When a random mixed crystal of Gd0.875Bi0.125VO4 (I4_1/amd, No. 141) is calculated with DFT-r2SCAN, the cell volume per atom is 13.8 Å³ per atom. We ran DFT-HSE06 on a (110)-oriented surface of Cu2FeSnSe4 (I-42m, No. 121) (FeSnSe2-terminated, with Se beneath, from the bulk band edges) and found that its ionization potential (IP) is 5.77 eV. We ran DFT-r2SCAN on a (100)-oriented surface of Ca3Si8P14 (P2_1/c, No. 14) (P-terminated, with P, P and 2 Si beneath, from the bulk band edges) and found that its E_vac − E_CBM is 4.12 eV. We ran r²SCAN with HSE06 band edges on the point defect v_Ca in CaMg3SiN4 (I4_1/a, No. 88) (remark: further charges may be stable) and found that its (2−/−) defect level above the top of the valence band is 1.14 eV and its (2−/−) defect level below the bottom of the conduction band is 2.56 eV. We ran r²SCAN+rVV10 with HSE06 band edges on the point defect v_Cu in Cu2MgGeTe4 (I-42m, No. 121) (in the growth that favours it most) and found that its midgap formation energy is 0.10 eV. When Li2TcI6 (R-3, No. 148) is calculated with r²SCAN+rVV10, the monolayer electron affinity is 5.11 eV, the layer height h from lowest to highest nucleus is 3.23 Å, the relaxation strain of the exfoliated layer is 0.0 %, the bulk layer spacing d is 6.63 Å and the shortest interlayer contact is 4.11 Å. We ran DFT-r2SCAN on a (10-1)-oriented surface of YRuO4 (P2_1/c, No. 14) (terminated by 2 O, with O beneath, from the bulk band edges) and found that its E_vac − E_CBM is 5.94 eV. When As on Si's site next to a vacancy of Si in diamond cubic Si (Fd-3m) is calculated with DFT-HSE06, the pairing energy (positive = bound) for Fermi energy at the valence band edge is 0.60 eV, the pairing energy (positive = bound) for Fermi energy at mid-gap is 1.23 eV and the pairing energy (positive = bound) for neutral defects is 1.81 eV. We ran r²SCAN with HSE06 band edges on the point defect Cl_O in fergusonite YNbO4 (site 8f at 0.16 0.29 0.66) (remark: further charges may be stable) and found that its zero-phonon line energy E_ZPL for capture of a hole by the defect with charge 0 is 3.82 eV, its E_rel (h⁺ capture at q = 0) is 0.93 eV, its average phonon energy for hole capture in charge state 0 is 69 meV, its lower bound to the Huang-Rhys S factor for hole capture at a centre in charge state 0 is 13.5, its classical barrier for nonradiative hole capture in charge state 0 is 2.26 eV and its PL peak position for radiative hole capture by the 0 charge state is 2.89 eV. We ran r²SCAN with HSE06 band edges on the point defect v_Te in Pr2O2Te (I4/mmm, No. 139) (in the growth that favours it most) (remark: further charges may be stable) and found that its defect formation energy ΔHD,q (q = +2, EF = EV) is -3.38 eV, its defect formation energy ΔHD,q (q = +1, EF = EV) is -1.72 eV and its defect formation energy ΔHD,q (q = 0, EF = EV) is 0.38 eV. When a (001)-oriented surface of Zr4CuSi4 (C2/m, No. 12) (terminated by half a plane of Cu, with ZrSi beneath) is calculated with DFT-r2SCAN, the specific surface energy is 1.90 J m-2. We ran r²SCAN+U on a random mixed crystal of Ni0.75Mg0.25PdF6 (R-3, No. 148) and found that its mean absolute spin magnetic moment within Ni atomic spheres is 1.73 μ_B. We ran DFT-HSE06 on Cl on O's site in BaCa2(CO3)2F2 (Cmcm) (site 8g at 0.14 0.63 0.25) and found that its (−/+) defect level above the top of the valence band is 3.28 eV and its (−/+) defect level below the bottom of the conduction band is 3.49 eV. We ran r²SCAN with HSE06 band edges on the point defect v_O in K2NiF4-type Ca2SiO4 (site 4c at 0 0.5 0) (remark: further charges may be stable) and found that its zero-phonon line energy E_ZPL for capture of a hole by the defect with charge +1 is 3.30 eV, its E_rel (h⁺ capture at q = +1) is 1.35 eV, its average phonon energy for hole capture in charge state +1 is 76 meV, its lower bound to the Huang-Rhys S factor for hole capture at a centre in charge state +1 is 17.7, its classical barrier for nonradiative hole capture in charge state +1 is 0.71 eV and its PL peak position for radiative hole capture by the +1 charge state is 1.95 eV. When N on S's site in Cs2Ni3S4 (P63/mmc) (site 4e at 0 0 0.15, in the growth that favours it most) is calculated with r²SCAN+rVV10 with HSE06 band edges, the defect formation energy ΔHD,q (q = +1, EF = EV) is 1.77 eV, the defect formation energy ΔHD,q (q = 0, EF = EV) is 2.24 eV and the defect formation energy ΔHD,q (q = -1, EF = EV) is 3.67 eV. When the point defect v_Sb in RbSb2 (C2/m, No. 12) (site 4i at 0.43 0 0.18) is calculated with r²SCAN+rVV10 with HSE06 band edges, the (−/0) defect level above the top of the valence band is 0.08 eV and the (−/0) defect level below the bottom of the conduction band is 0.80 eV. We ran r²SCAN with HSE06 band edges on KCu4AsS4 (P2_1, No. 4) (remark: only lower bounds) and found that its p-type limit of EF − EV is -0.04 eV and its EC − EF at the n-type dopability limit is 1.10 eV. When the Ga_Sb–Ga_Sb complex in zinc-blende GaSb (F-43m, No. 216) is calculated with DFT-HSE06, the net spin moment at charge -2 is 0 μ_B and the net spin moment at charge -3 is 1 μ_B. When a (041)-oriented surface of BaSiN2 (Cmce, No. 64) (Ba-terminated, with N and SiN beneath, from the bulk band edges) is calculated with DFT-r2SCAN, the E_vac − E_CBM is -1.03 eV. When the Be_Ga–Be_Ga complex in alpha-GaN is calculated with DFT-HSE06 (remark: the host may rearrange around Be_Ga–Be_Ga(+1)), the pairing energy (positive = bound) for Fermi energy at the valence band edge is 1.10 eV. We ran r²SCAN+rVV10 with HSE06 band edges on the point defect Ac_i in AcCl3 (P6_3/m, No. 176) (in the growth that favours it most) and found that its defect formation energy ΔHD,q (q = +3, EF = EV) is -13.49 eV, its defect formation energy ΔHD,q (q = +2, EF = EV) is -8.42 eV, its defect formation energy ΔHD,q (q = +1, EF = EV) is -3.20 eV, its defect formation energy ΔHD,q (q = 0, EF = EV) is 2.69 eV and its defect formation energy ΔHD,q (q = -1, EF = EV) is 8.92 eV. When the point defect N_S in Cu4CdZnSn2S8 (P-42m, No. 111) (site 4n at 0.26 0.26 0.63) is calculated with r²SCAN with HSE06 band edges, the (−/0) defect level above the top of the valence band is 0.06 eV and the (−/0) defect level below the bottom of the conduction band is 1.07 eV. We ran DFT-r2SCAN on the point defect v_Y^0 in LaYCu2O2Te2 (P4mm, No. 99) (Y-rich) and found that its E_f (unrelaxed) is 8.73 eV. We ran DFT-r2SCAN on a (1-10)-oriented surface of Y3AgO6 (P-1, No. 2) (O-terminated, with O and O beneath) and found that its ESS − EV (filled surface states) is 0.20 eV and its tensile surface stress τ averaged over in-plane directions is 1.4 N/m.